Compound  Space group  System  Theory  Remark  Result
reaction of SiH3-SiH3 with H2O in water breaking the Si-Si bond (Si cluster model)  -  no further explicit waters, etchant at 1 mol/L, direct path with no adduct  ωB97M-V/C-PCM//B3LYP-D4  this method missed its lab check; a structure keeps a stray imaginary mode  Gibbs free energy of association of the separated reactants into the reactant complex at 25 °C 13.2 kJ mol⁻¹
amorphous In-Ga-Zn oxide (In:Ga:Zn = 4:1:1)  -  O atom (bonded to 3 In and 1 Ga; 3.65 Å from the defect) at interstitial H (charge -1; as a hydroxyl; nearest metals Zn at 2.4 Å, In at 2.5 Å, Zn at 2.7 Å, In at 2.8 Å and In at 3.0 Å)  DFT (r2SCAN)  not checked against measurements; a learned potential made the glass; it may ionize in a larger cell; metals trap two of the electrons, and in HSE06 such forms are almost never as stable as charge +1; without the cell's charged background, about 0.2 eV higher per unit of positive charge; with the core hole its sign may differ  O 1s binding energy shift in the initial-state approximation, relative to the O mean in the pristine film 0.28 eV; O 1s binding energy shift without final-state effects, relative to the same atom in the absence of the defect -0.05 eV
the reaction SiH3Cl* → SiH3* + Cl* on Ni/Si-terminated NiSi(111) precovered with 1.9 (Cp) per nm²  -  1.54 nm² cell  r2SCAN+rVV10//rev-vdW-DF2  the same calculation in rev-vdW-DF2 missed its lab check on clean surfaces' barriers  ETS − E(separately adsorbed products) 1.57 eV; Ea,app (from the gas-phase reactant) -0.46 eV
non-polar orthorhombic (Pbcn) HfO2 with Sc on 12.5% of the cation sites and Mo on 6.25% of the cation sites  -  stress-free, one quasi-random Hf26Sc4Mo2O64 cell  DFT-LDA  not checked against measurements  energy referenced to the polar Pca21 structure 91.0 meV per formula unit
thermal atomic layer deposition of Ir on Ir(111) from Ir(CH2CHCH2)(CO)3 and N2O, with Ir(CH2CHCH2)(CO)3 dosed first  -  doses: 10 Pa for 2 s then 100 Pa for 10 s, with 5 s purges  a mean-field microkinetic model on rev-vdW-DF2 (worse than guessing on published processes)  this model missed its lab check; the model has no sink for the precursor's carbon, so any that stays limits growth; by-products leave only because the model's crowding weakens their binding; unlimited, CVD-like growth from an endless supply of gas, with solid C favoured; the outcome rests on a by-product's vapour pressure, which is very unsure  net GPC (Ir, 400 °C) 1300 atoms/nm²
InGaZnO4  P2/m  Li-on-Zn substitution complexed with a Sn-on-In substitution, with its cations ordered, on the In site with 6 O neighbours at a mean 2.19 Å, net spin 1 μB at charge +1 and 0 μB at charge 0, in a metastable form at charge +1  hybrid DFT (HSE06)  the pair isn't bound at some charges; from an extrapolated curve; such values missed their lab check  Franck–Condon shift dFC in charge state +1, from the geometry of charge state 0 0.88 eV; S (q = +1, from the q = 0 geometry) 26
Cu(hfac)(vtms) adsorbed on Al-terminated θ-CuAl2(001) precovered with 13.7 H per nm²  -  1.83 nm² cell, hfac: hexafluoroacetylacetonate, vtms: vinyltrimethylsilane, SiC5H12  RPBE//rev-vdW-DF2  the same calculation in rev-vdW-DF2 missed its lab check on clean surfaces; the surface itself rearranges; the layer rearranges into a higher form than its reference, and a lower one may exist; it may split as it lands; may include a further rebuilding of the surface  adsorption energy E_ads (negative = bound) -0.10 eV
single interstitial Pd atom in a-TiB2  -  relaxed from the largest voids, mean over sites  DFT (r2SCAN)  not checked against measurements; a learned potential made the glass; the glass settled further at some sites; an estimate, as the glass settled further at some sites  solution energy with bulk palladium as the reference state -0.25 eV
cubic In2O3  -  Mg-on-In substitution complexed with a Zn-on-In substitution, in its lowest form at each charge  DFT (r2SCAN)  the pair may not be bound; not checked against measurements  minimum principal component of the elastic dipole tensor, charge state -2, Fermi level at the valence band maximum (positive for expansion) -8.0 eV; elastic dipole P_mid (intermediate eigenvalue, positive for outward expansion of the crystal), charge -2, EF = VBM -7.1 eV; largest principal value of the elastic dipole tensor in charge state -2 with the Fermi level at the VBM (positive for lattice expansion) -7.0 eV
unsupported ultrathin film of rutile-phase TiO2 (P42/mnm) consisting of 6 cation planes parallel to (110)  -  2×1 cell, bare, doped with 2 La for Ti and 1 O vacancy per 38 Å² cell, dopants in the second cation layer  PBEsol on r2SCAN+rVV10 geometries  the same calculation in r2SCAN+rVV10 missed its lab check  energy of segregation from the slab's innermost layers (negative when energetically favourable) -0.083 eV per La
a-In–Ga–Zn–O with cation ratio In:Ga:Zn = 1:4:1  -  O atom (bonded to 3 Ga and 1 Zn at 1.83 to 2.24 Å), defect-free, quenched sample 8  DFT (r2SCAN)  such values missed their lab check; a learned potential made the glass  C_Q(¹⁷O) -2.86 MHz; electric-field-gradient (EFG) asymmetry η 0.84
α-cristobalite SiO2(101) with a single-silanol density of 4.9 nm⁻²  -  band of the Si-O stretch of O bonded to Hf and Si (mixed with the Hf-O stretch of O bonded to Hf and Si; one mode per cell) at the reacting site before the step O-Hf(OMe)3* → O-HfH(OMe)2* + H2C=O (earlier: Hf(OMe)4 monomer binds at O-H and loses OMe as MeOH), 1.6 nm² cell  r2SCAN+rVV10  -  mean length of the bonds involved in the stretch 1.603 Å; Cartesian IFC between the bonded atoms in the bond direction 27.4 eV/Å²; contribution of the assigned motion to the band 52 %
cubic Y2O3  Ia-3  native O interstitial, net spin 1 μB at charge +1 and 0 μB at charge 0  r2SCAN + one-dimensional multiphonon theory with HSE06 coupling  the host also self-traps holes; from an extrapolated curve; such values missed their lab check badly, and real capture can be far faster  hole capture cross section by direct multiphonon emission at 300 K for the defect in charge state 0 6.7e-18 cm²
ordered Hf0.5Zr0.5O2  Pc  N-on-O substitution complexed with a W-on-Hf substitution, polar orthorhombic phase, Hf and Zr in alternate (001) planes, charge -1, spin 1, on the O site with 2 Hf and 2 Zr at a mean 2.19 Å, about C1 symmetry, nucleus: Zr with 6 O at 2.11 to 2.33 Å and 1 N at 2.18 Å, 3.35 Å from the atom with the most spin  PBEsol on HSE06 geometries  -  site spin magnetisation (Voronoi-cell integration) 0.023 electrons
bare Cu(111)  -  band of the C-C stretch of CH bonded to two C and Cu (mixed with the C-C stretch of CH bonded to two C; the lower in wavenumber of 2 such; one mode per cell) at the reacting site after the step RuCp2 → Ru(C5H5)* + C5H5*, 0.9 nm² cell  r2SCAN+rVV10  not checked against measurements; the product may have lower forms  infrared intensity per cell for polarization perpendicular to the surface 0.0 km/mol
amorphous Ga-Zn oxide (Ga:Zn = 5:1)  -  O atom (bonded to 1 Ga and 2 Zn; to 2 Ga and 1 Zn without the defect; 3.86 Å from the defect) at an O vacancy (charge 0; the missing O was bonded to 2 Ga and 1 Zn; nearest metals Ga at 1.6 Å, Ga at 1.7 Å, Zn at 2.6 Å, Ga at 3.0 Å and Ga at 3.3 Å)  DFT (r2SCAN)  such values missed their lab check; a learned potential made the glass  C_Q(¹⁷O) 4.31 MHz; electric-field-gradient (EFG) asymmetry η 0.85
Zn4SeS3  P-43m  interstitial F, an ordered alloy  hybrid DFT (HSE06)  a lower state may be missing; the host's gap may be too narrow; this method missed its lab check  ε(1+/1−) − Ev 0.45 eV; Ec − ε(1+/1−) 2.59 eV
β-Si3N4(0001) with 6.0 NH2 and 6.0 NH per nm²  -  reaction N-H* + FeCp2 → N-Fe(C5H5)* + CpH (first ligand exchange), 1.50 nm² cell  ωB97M-V//r2SCAN+rVV10  not checked against measurements; its electronic state is in doubt  energy of reaction from isolated reactants to adsorbed products, before any product desorbs 1.29 eV; desorption energy of the gaseous product -0.04 eV
Os2Al3  I4/mmm  free-standing 0.36 nm thick (101) film, 6 atomic layers, both faces Al-terminated and cut 0.59 Å above the next Al layer  DFT (r2SCAN)  -  density of states at the Fermi level 0.425 states/(eV atom)
the fourth transition state in the aqueous cleavage of the Ge-N bond of GeF3-NHGe(OH)3 (a cluster model of the oxidised surface of a nitride of Ge) by HF2⁻  -  3 further explicit waters, etchant at 1 mol/L, associative path; at this point: Ge-F forms and H transfer  ωB97M-V/SMD//B3LYP-D4  -  Wiberg bond index of the Ge–N bond to the leaving group 0.55; IAO charge on the central Ge atom 1.84 e; leaving N atom charge (IAO) -0.88 e; Wiberg index for the partially formed Ge-F bond 0.05
amorphous HfO2 with 6.7 F per nm²  -  surface Hf atom (bonded to 3 O and 3 F, and to O of the adsorbate; 2.7 Å below the adsorbate-free surface's top heavy atom) beside intact adsorbed MeOH, coverage 0.84 per nm²  HSE06 ΔSCF on r2SCAN+rVV10 geometries  its lab check passed, but had no case like this; one small patch, and a learned potential made the glass; the surface is metastable, as it has a lower form; a bond of the surface opens; less sure for a transition metal in a compound  binding energy offset of the hafnium 4f7/2 photoemission peak from the substrate's own peak 0.71 eV
reactant complex of the gas-phase ligand exchange Rh(EtCp)(cod) + Al(CH3)3 → Rh(CH3)(cod) + Al(EtCp)(CH3)2  -  singlet; cod: 1,5-cyclooctadiene  ωB97X-D3(BJ)  -  d(Al–C) for the bond formed by the reaction 2.48 Å; MBO(Al–C) for the bond formed during the reaction 0.27
hydroxylated wurtzite ZnO(0001), with 5.6 bridging OH per nm²  -  ordered monolayer of the aminosilane C8H21NSi (O-H* + R-SiMe2(NMe2) → O-SiMe2R* + HNMe2, R = butyl), 2.22 molecules per nm², 2 per cell  r2SCAN+rVV10 on rev-vdW-DF2 geometries  not checked against measurements; the polar slab has an unscreened field  reaction energy per molecule relative to the uncoated surface and gas-phase molecules (negative = favorable) -1.22 eV
4H-SiC  -  Zn-on-Si substitution, on the hexagonal site of Si, net spin 1 μB at charge -1 and 0 μB at charge -2  DD-r2SCAN  such values missed their lab check  vertical emission energy for recombination of a conduction band electron with the defect in charge state -1 1.66 eV; Franck-Condon photoionization energy for electron release from charge -2 2.44 eV; vertical emission energy for recombination of a valence band hole with the defect in charge state -2 1.06 eV; vertical optical transition energy for hole ionization at q = -1 1.85 eV